{"formula": "RhSbS3", "case": "nickel on the rhodium site (Ni_{Rh}) in a sheet, substituted fraction x = 1/8", "xc": "r2SCAN+rVV10", "substitution energy E_sub [eV]": 0.33}
{"formula": "cubic InRhZrMg", "sg": "F-43m, No. 216", "case": "scandium on the zirconium site (Sc_{Zr}), substituted fraction x = 1/16", "xc": "SOGGA", "remark": "doubtful: it includes the strain energy of another functional's geometry", "substitution energy E_sub [eV]": 0.17}
{"formula": "monoclinic Nb2NaKO6", "sg": "Pm, No. 6", "case": "nitrogen on the oxygen site (N_{O}) (site 1 of 6), substituted fraction x = 1/24", "xc": "DFT-PBEsol", "substitution energy E_sub [eV]": 5.18}
{"formula": "tetragonal Ta2Sr3O7", "sg": "I4/mmm, No. 139", "case": "niobium on the tantalum site (Nb_{Ta}), substituted fraction x = 1/4", "xc": "vdW-DF", "remark": "doubtful: it includes the strain energy of another functional's geometry", "substitution energy E_sub [eV]": 0.06}
{"formula": "trigonal MoWNbS6", "sg": "P3m1, No. 156", "case": "arsenic on the sulfur site (As_{S}) (site 1 of 6), substituted fraction x = 1/24", "xc": "r2SCAN+D3(BJ)", "substitution energy E_sub [eV]": 2.39}
{"formula": "ordered inverse spinel TiMg2O4", "case": "manganese on the titanium site (Mn_{Ti}), substituted fraction x = 1/4", "xc": "DFT-HSE06", "substitution energy E_sub [eV]": 4.67}
{"formula": "Y4ScSe7", "sg": "Cm", "case": "P substituting for Se (site 5 of 7), 1 in 21", "xc": "DFT-PBEsol", "substitution energy E_sub [eV]": 0.98}
{"formula": "rhombohedral Cu3P2O8", "sg": "R3, No. 146", "case": "germanium on the phosphorus site (Ge_{P}) (site 2 of 2), substituted fraction x = 1/4", "xc": "DFT-r2SCAN", "remark": "not the ground state", "substitution energy E_sub [eV]": 3.59}
{"formula": "RuCu4Al10", "sg": "I4/mmm", "case": "Cd substituting for Al (site 1 of 3), 1 in 20", "xc": "DFT-HSE06", "substitution energy E_sub [eV]": 0.74}
{"formula": "rhombohedral Pd20Te7", "sg": "R-3, No. 148", "case": "molybdenum on the palladium site (Mo_{Pd}) (site 1 of 4), substituted fraction x = 1/20", "xc": "DFT-PBEsol", "substitution energy E_sub [eV]": 1.58}
{"formula": "Cu2ZnSiSe4", "sg": "Pmn21", "case": "Sb substituting for Zn, 1 in 4", "xc": "DFT-PBEsol", "substitution energy E_sub [eV]": 2.47}
{"formula": "monoclinic Zn2Cd3MgO6", "sg": "Pm, No. 6", "case": "copper on the zinc site (Cu_{Zn}) (site 1 of 2), substituted fraction x = 1/4", "xc": "OFR2", "remark": "doubtful: it includes the strain energy of another functional's geometry", "substitution energy E_sub [eV]": 2.40}
{"formula": "WMo3Se6Te2", "sg": "Pmm2", "case": "Br substituting for Te, 1 in 4", "xc": "HSE06+D3(BJ)", "remark": "doubtful: it includes the strain energy of another functional's geometry", "substitution energy E_sub [eV]": 0.56}
{"formula": "beta-TaLi3O4", "case": "ruthenium on the tantalum site (Ru_{Ta}), substituted fraction x = 1/4", "xc": "optB88-vdW", "remark": "doubtful: it includes the strain energy of another functional's geometry", "substitution energy E_sub [eV]": 7.45}
{"formula": "cubic AgLaMg2", "sg": "F-43m, No. 216", "case": "yttrium on the lanthanum site (Y_{La}), substituted fraction x = 1/8", "xc": "DFT (LDA)", "remark": "doubtful: it includes the strain energy of another functional's geometry", "substitution energy E_sub [eV]": 0.01}
{"formula": "orthorhombic Ir2Si", "sg": "Pnma, No. 62", "case": "cobalt on the iridium site (Co_{Ir}) (site 1 of 2), substituted fraction x = 1/16", "xc": "DFT-HSE06", "remark": "doubtful: it includes the strain energy of another functional's geometry", "substitution energy E_sub [eV]": 0.87}
{"formula": "Ti2ZrHfS8", "case": "antimony on the titanium site (Sb_{Ti}) in a sheet, substituted fraction x = 1/6", "xc": "PET-MAD-S 1.6 (machine-learned potential)", "substitution energy E_sub [eV]": 3.91}
{"formula": "monoclinic Ti2HfGeO8", "sg": "Cm, No. 8", "case": "bismuth on the titanium site (Bi_{Ti}) (5-fold site), substituted fraction x = 1/6", "xc": "DFT-PBEsol", "substitution energy E_sub [eV]": 7.20}
{"formula": "orthorhombic WHfSi", "sg": "Pnma, No. 62", "case": "arsenic on the silicon site (As_{Si}), substituted fraction x = 1/8", "xc": "DFT-r2SCAN", "substitution energy E_sub [eV]": 0.47}
{"formula": "hexagonal Ga2Ti6P", "sg": "P-62m, No. 189", "case": "zirconium on the titanium site (Zr_{Ti}) (12-fold site), substituted fraction x = 1/18", "xc": "MACE-MPA-0 (machine-learned potential)", "substitution energy E_sub [eV]": 0.41}
{"formula": "CdHg2STe2", "sg": "Imm2", "case": "Ga substituting for Hg (next to 4 Te), 1 in 10", "xc": "DFT-HSE06", "remark": "doubtful: it includes the strain energy of another functional's geometry", "substitution energy E_sub [eV]": 0.23}
{"formula": "trigonal Zr5Te6", "sg": "P-3m1, No. 164", "case": "hafnium on the zirconium site (Hf_{Zr}) (site 4 of 4), substituted fraction x = 1/15", "xc": "DFT-PBEsol", "substitution energy E_sub [eV]": 0.45}
{"formula": "monoclinic PtMg11Sr", "sg": "C2/m, No. 12", "case": "calcium on the strontium site (Ca_{Sr}), substituted fraction x = 1/4", "xc": "vdW-DF-C09", "remark": "doubtful: it includes the strain energy of another functional's geometry", "substitution energy E_sub [eV]": 0.26}
{"formula": "rhombohedral BaTiO3", "sg": "R3m", "case": "Pt substituting for Ti, 1 in 9", "xc": "DFT-PBEsol", "substitution energy E_sub [eV]": 7.91}